hexagonal ruthenium metal (Ru) (space group P6$_{3}$/mmc), Cl-F pair (both atoms off-center substitutionals on Ru sites), 96-site cell, pair separation 2.94 Å (lattice sites 3.79 Å apart), no host neighbours in common, CN(Cl–Ru) = 3, CN(F–Ru) = 3; r2SCAN; change in the relaxation volume on pairing: 0.1 Å³; largest displacement of a host atom: 0.14 Å; Bader charge of Cl: -0.49 e; shortest Cl-Ru distance: 2.28 Å; displacement of Cl off the lattice site: 0.61 Å; Bader charge of F: -0.69 e